Compound  System  Functional  Remark  Enthalpy at 298 K relative to the separated reactants [kJ/mol]
WO2(C2H5)Cl···Zn(C2H5)Cl product complex formed by gas-phase ligand exchange between WO2Cl2 and Zn(C2H5)2  singlet state  ωB97M-V//ωB97X-D3(BJ)  not checked against measurements  -114.6